At the HSE06 level, the (001) Cs₃FH₂ surface (#71) (19.6 Å thick film) shows a film thickness t from the outermost nuclear positions of 17.46 Å and a shortest interatomic contact of 2.933 Å.
According to r2SCAN+D3(BJ)-ATM, a Sb substitutional on Te (next to 1 Hg and 3 Zn) in HgSTeZn (#3) (16.7% Sb-doped) has a calculated largest E_g near the Fermi energy of 0.797 eV and a calculated HOMO-LUMO energy gap ΔE_HL of 0.000 eV.
According to SevenNet-0 (machine-learned potential), C₄Cr₂NbTa (#166) has a wavenumber of the lowest-lying optical phonon at the Brillouin zone centre (negative if imaginary) of 61.26 cm⁻¹.
At the rev-vdW-DF2 level, As substituting for Se (site 2 of 5) in Sn4S3Se5 (P3m1) (1 in 15) (remark: doubtful: the moment doesn't fit the electron count, so bands are partly filled on this k-mesh) shows a total magnetic moment per cell of 0.750 μ_B and a maximum site-projected spin moment of 0.112 μ_B.
According to r²SCAN, Pt₅Se₉Te (#156) has a DOS near E_F (about ±0.4 eV) of 0.252 states/eV per atom.
At the r2SCAN+SOC level, the (101) surface of Ti2Ge (P4/nmm) (9.7 Å film) shows a workfunction of 3.05 eV.
At the SevenNet-l3i5 (machine-learned potential) level, the neutral Ta self-interstitial in Ba₂O₆ScTa (#123) (30-atom supercell, referenced to the pure elements) (remark: doubtful: a label or description may not fit the structure that was computed) shows an E_form of 6.55 eV.
At the r²SCAN level, the (100) CaGe₂PtZn surface (#119) (8.3 Å thick film) shows a workfunction of 3.99 eV.
At the PBEsol level, Ge₂Mg₄PdPt (#187) (remark: without LO-TO splitting) shows a maximum zone-center phonon frequency (no LO-TO splitting) of 323 cm⁻¹.
According to LDA, LiC2HO2 (P-1) has a calculated largest E_g near the Fermi energy of 3.059 eV and a calculated HOMO-LUMO energy gap ΔE_HL of 3.059 eV.
According to r2SCAN+D3(BJ), a 2D form of HfS₆Zr₂ (#162) (3 layers thick) has an electron affinity of 5.27 eV.
According to r²SCAN, a neutral Nb vacancy defect in AuCNb₂ (#166) (cell size N_atoms = 28) has a DOS near E_F (about ±0.4 eV) of 0.469 states/eV per atom.